{"formula": "amorphous InGaZnO4 of low density (4.75 g/cm³)", "case": "In atom (neighbours O at 2.10, 2.11, 2.15, 2.19 and 2.22 Å; nearest metal Ga at 3.01 Å; 7.28 Å from the defect) at an O vacancy holding one H (charge 0; as H on metal; the missing O was bonded to 1 Ga and 3 Zn; nearest metals Ga at 1.6 Å, Zn at 1.8 Å, Zn at 2.2 Å, Zn at 3.7 Å and Zn at 3.8 Å)", "xc": "HSE06 on r2SCAN geometries", "remark": "a learned potential made the glass; this form is never the stable one in HSE06", "site-projected s spin magnetisation (PAW sphere) [electrons]": 0.003, "l = 1 projected spin population in the atom's PAW augmentation sphere [electrons]": 0.001, "net spin of d character in the atom's projector augmented-wave sphere [electrons]": 0.000}